With r²SCAN+U, we obtain for BaSr3Co4O12 (011) in #1 (outermost layer BaSr, subsurface 2 O, from the bulk band edges) an ionization energy of 4.3 eV. With r²SCAN+U, we obtain for CaNiP2O7 (001) in #2 (outermost layer 2 O, subsurface O, from the bulk band edges) an ionization energy of 7.8 eV. With r2SCAN, we obtain for the (103) surface of Li2La2Ti3O10 in I4/mmm (ending in half a plane of TiO over O, from the bulk band edges) an ionization energy of 6.1 eV. With HSE06, we obtain for CeHf3O8 (102) in #2 (outermost layer CeHfO6, subsurface 2 Hf, from the bulk band edges) an ionization energy of 6.8 eV. Calculations on the (011) surface of Tl3B3S10 in P-1 (ending in Tl over Tl and TlS2, from the bulk band edges) with HSE06 yield an ionization energy of 5.4 eV. Calculations on LaTiSbO6 (10-12) in #163 (outermost layer 2 O, subsurface 2 O and TiSb, from the bulk band edges) with r2SCAN yield an ionization energy of 7.6 eV. Calculations on CaTiN2 (100) in #59 (outermost layer CaTiN2, subsurface CaTiN2, from the bulk band edges) with r2SCAN yield an ionization energy of 3.7 eV. With HSE06, we obtain for Ca2PN3 (001) in #64 (outermost layer N, subsurface Ca, from the bulk band edges) an ionization energy of 4.8 eV. Calculations on Ag2InGaSe4 (101) in #82 (outermost layer Se, subsurface Ga, Se and In, from the bulk band edges) with HSE06 yield an ionization energy of 6.1 eV. Calculations on RbTaV2O8 (100) in #62 (outermost layer O, subsurface 2 O, from the bulk band edges) with HSE06 yield an ionization energy of 8.8 eV. With HSE06, we obtain for CuAu-ordered Ga2AsP (100) in #115 (outermost layer GaAs, subsurface GaP, from the bulk band edges) an ionization energy of 5.5 eV. Calculations on CrCoSi (001) in #62 (outermost layer Cr, subsurface Si, from the bulk band edges) with r2SCAN yield an ionization energy of 4.3 eV. Calculations on SrAg2SnSe2S2 (20-1) in #5 (outermost layer half a layer of Sr, subsurface S, from the bulk band edges) with HSE06 yield an ionization energy of 3.7 eV. Calculations on Cu2CdSnSeS3 (010) in #8 (outermost layer CuS, subsurface CuS, from the bulk band edges) with r2SCAN yield an ionization energy of 5.7 eV. Calculations on Pb2PdBr6 (100) in #14 (outermost layer Br, subsurface Pb, from the bulk band edges) with r²SCAN+rVV10 yield an ionization energy of 6.6 eV. Calculations on lanthanum iron borate (10-11) in #155 (outermost layer O, subsurface O and B, from the bulk band edges) with HSE06 yield an ionization energy of 7.5 eV. With r²SCAN+U, we obtain for ilmenite-type cobalt metatitanate (10-14) (outermost layer O, subsurface 2 O, from the bulk band edges) an ionization energy of 6.8 eV. Calculations on Ag2CdGeTeSe3 (111) in #8 (outermost layer Se, subsurface Ge, Se and Ag, from the bulk band edges) with HSE06 yield an ionization energy of 5.6 eV. With HSE06, we obtain for the (110) surface of Cd4OS3 in Pmn21 (ending in CdO over Cd, from the bulk band edges) an ionization energy of 6.3 eV. With HSE06, we obtain for the (010) surface of C4H7InO5 in Cmcm (ending in 2 H (out of C2H2) over 2 C (out of C2H2), 4 H, H, 2 C, 4 O, O, 2 H (out of C2H2), 2 In, 2 C (out of C2H2) and 4 H, from the bulk band edges) an ionization energy of 6.8 eV. With r2SCAN, we obtain for the (101) surface of LaZnSbO in P4/nmm (ending in La over ZnO, from the bulk band edges) an ionization energy of 2.8 eV. Calculations on the (10-11) surface of Mn4B2S6O25 in P-3 (ending in O (out of MnO3) over half a plane of O, S, MnO2 (out of MnO3) and O, from the bulk band edges) with r²SCAN+U yield an ionization energy of 8.1 eV. With r2SCAN, we obtain for calcium chloride hydroxide (10-10) in #186 (outermost layer half a layer of O2H2, subsurface CaCl, from the bulk band edges) an ionization energy of 7.7 eV. With HSE06, we obtain for InGa2N3 (100) in #36 (outermost layer N, subsurface Ga, from the bulk band edges) an ionization energy of 6.7 eV. With r2SCAN, we obtain for Y3TaO7 (110) in #63 (outermost layer half a layer of O, subsurface 2 O and Y, from the bulk band edges) an ionization energy of 6.2 eV. With HSE06, we obtain for Sr3Cu2Fe2O5S2 (101) in #139 (outermost layer S, subsurface Cu, from the bulk band edges) an ionization energy of 4.1 eV. With r2SCAN, we obtain for cubic rubidium cadmium trifluoride (210) (outermost layer half a layer of RbF, subsurface CdF2, from the bulk band edges) an ionization energy of 6.3 eV. With HSE06, we obtain for Ba6ZrS8 (210) in #225 (outermost layer S, subsurface Ba4S2, from the bulk band edges) an ionization energy of 4.9 eV. Calculations on Ag2CdSnSe3S (111) in #8 (outermost layer Ag, subsurface Se, from the bulk band edges) with r²SCAN+rVV10 yield an ionization energy of 5.5 eV. Calculations on CuPt2S4 (10-1) in #10 (outermost layer S, subsurface Pt2S2, from the bulk band edges) with HSE06 yield an ionization energy of 6.4 eV. Calculations on C3H6KO7P (101) in #19 (outermost layer H (out of KH), subsurface H (out of HC), HO2 (out of KHO3), KO (out of KHO3), O, C (out of HC), P, C, H, K (out of KH) and H, from the bulk band edges) with r²SCAN+rVV10 yield an ionization energy of 5.7 eV. Calculations on K3CeP2S8 (100) in #14 (outermost layer P, subsurface 2 S, from the bulk band edges) with HSE06 yield an ionization energy of 6.1 eV.